Na₂TeO₄ (space group Cmmm, no. 65)
functional: r2SCAN, of the electrons alone, at long wavelengths
refractive index: 1.629
birefringence: 0.304

sodium titanium osmium oxide Na₄Ti₃OsO₁₂ (space group Pc, no. 7)
functional: r2SCAN, of the electrons alone, at long wavelengths
refractive index: 2.958
birefringence: 0.024

thallium calcium oxide Tl₂CaO₄ (space group Cmcm, no. 63)
functional: r2SCAN, of the electrons alone, at long wavelengths
refractive index: 2.454
birefringence: 0.042

RbNaSiO₃ (space group Cmce, no. 64)
functional: r2SCAN, of the electrons alone, at long wavelengths
refractive index: 1.520
birefringence: 0.025

MgCN₂ (space group R3̄m, no. 166)
functional: r2SCAN, of the electrons alone, at long wavelengths
refractive index: 1.791
birefringence: 0.505

Dy₃CuGeS₇ (space group P6₃, no. 173)
functional: r2SCAN, of the electrons alone, at long wavelengths
refractive index: 2.670
birefringence: 0.040

Li₂BiSbO₆ (space group C2, no. 5)
functional: r2SCAN, of the electrons alone, at long wavelengths
refractive index: 1.934
birefringence: 0.303

CaCO₃ (space group Ama2, no. 40)
functional: r2SCAN, of the electrons alone, at long wavelengths
refractive index: 1.626
birefringence: 0.185
experiment: CaCO3 (calcite): refractive index 1.658 (at 589 nm, one index of a birefringent crystal); CaCO3 (calcite, R-3c): size of the birefringence 0.17 (single crystal, visible light)

Li3NbO4 (space group Pmmn)
functional: HSE06, of the electrons alone, at long wavelengths
refractive index: 1.807
birefringence: 0.156

silver gold sulfide Ag₅Au₃S₄ (space group R3̄m, no. 166)
functional: r2SCAN, of the electrons alone, at long wavelengths
refractive index: 3.022
birefringence: 0.002

La₃Sb₅O₁₂ (space group I4̄3m, no. 217)
functional: r2SCAN, of the electrons alone, at long wavelengths
refractive index: 2.115
birefringence: 0.000

sodium lead phosphide NaPbP (space group R3m, no. 160)
functional: r2SCAN, of the electrons alone, at long wavelengths
refractive index: 3.221
birefringence: 0.733

Sr2CeTa2N6 (space group I4/mmm)
functional: r2SCAN, of the electrons alone, at long wavelengths
refractive index: 2.953
birefringence: 0.407

rubidium lithium lead telluride RbLiPb₂Te₃ (space group R3m, no. 160)
functional: r2SCAN, of the electrons alone, at long wavelengths
refractive index: 3.044
birefringence: 0.737

sodium barium lutetium fluoride NaBaLuF₆ (space group I4̄, no. 82)
functional: r2SCAN, of the electrons alone, at long wavelengths
refractive index: 1.429
birefringence: 0.015

LiSbP₂Se₆ (space group P3̄1c, no. 163)
functional: r2SCAN, of the electrons alone, at long wavelengths
refractive index: 2.786
birefringence: 0.790

Ca₃B₂N₄ (space group Cmce, no. 64)
functional: r2SCAN, of the electrons alone, at long wavelengths
refractive index: 1.990
birefringence: 0.036

potassium gold niobium oxide K₂AuNbO₄ (space group Amm2, no. 38)
functional: r2SCAN, of the electrons alone, at long wavelengths
refractive index: 2.180
birefringence: 0.361

KScOF₂ (space group P4/mmm, no. 123)
functional: r2SCAN, of the electrons alone, at long wavelengths
refractive index: 1.693
birefringence: 0.313

Bi₂TeF₄ (space group R3̄m, no. 166)
functional: r2SCAN, of the electrons alone, at long wavelengths
refractive index: 2.865
birefringence: 0.183

orthorhombic KAlO₂
functional: r2SCAN, of the electrons alone, at long wavelengths
refractive index: 1.609
birefringence: 0.000
experiment: refractive index 1.603 (at 589 nm)

half-Heusler LiZnP
functional: r2SCAN, of the electrons alone, at long wavelengths
refractive index: 2.960
birefringence: 0.000

lutetium niobium oxide LuNbO₄ (space group P2/c, no. 13)
functional: r2SCAN, of the electrons alone, at long wavelengths
refractive index: 2.167
birefringence: 0.077

CsAgBr2 (space group Cmcm)
functional: r2SCAN, of the electrons alone
refractive index: 1.841
birefringence: 0.032